1. CrOCl [Pmmn], sheet, 2 layers: r2SCAN+rVV10 m$_{h}$* (harmonic average over directions) 0.853 m_e, maximum local spin moment 2.912 μB
2. 1T-SnSe2 [P-3m1], sheet, 1 layer: LDA m$_{h}$* (harmonic average over directions) 0.353 m_e
3. HfZrSiGeO$_{8}$ [Pm]: PBEsol (remark: doubtful) m$_{h}$* (harmonic average over directions) 3.040 m_e
4. BaSrZr$_{2}$O$_{6}$ [Fm-3m]: PBE (remark: doubtful) m$_{h}$* (harmonic average over directions) 1.211 m_e
5. MgCd3SSe3 [R3m]: PBEsol m$_{h}$* (harmonic average over directions) 0.257 m_e, Hill-averaged shear modulus G$_{H}$ 15.65 GPa, Young's modulus E in the Hill approximation 42.76 GPa, elastic stiffness c11 79.35 GPa, elastic stiffness c12 42.57 GPa
6. Ga$_{2}$AlInO$_{6}$ [R3]: AM05 m$_{h}$* (harmonic average over directions) 1.590 m_e
7. KRbLa$_{2}$Sn$_{4}$O$_{12}$ [I4/mmm]: PBE (remark: doubtful) m$_{h}$* (harmonic average over directions) 2.147 m_e
8. Ga3Al3As2N4 [Cm]: PBEsol (remark: doubtful) m$_{h}$* (harmonic average over directions) 0.833 m_e
9. Al$_{3}$In$_{5}$O$_{12}$ [P1]: PBE (remark: doubtful) m$_{h}$* (harmonic average over directions) 2.829 m_e
10. ScCl$_{3}$ [R-3], two-dimensional (2D) nanosheet, 3 layers: LDA m$_{h}$* (harmonic average over directions) 4.121 m_e
11. HfSSe [Cm], two-dimensional (2D) nanosheet, 1 layer: PBE m$_{h}$* (harmonic average over directions) 0.215 m_e
12. β-GaS, two-dimensional (2D) nanosheet, 3 layers: PBE+D3(BJ) m$_{h}$* (harmonic average over directions) 4.915 m_e